| Formula | Symmetry | System | Functional | Mean ε$_{trans}$ [%] |
|---|---|---|---|---|
| Cd$_{2}$HfTiO$_{6}$ | R3 | [0001] axis strained uniaxially by +3% | DFT-HSE06 | -0.620 |
| BaMgNi5P2 | P4/mmm | +1% uniaxial strain along [110] | DFT-r2SCAN | -0.456 |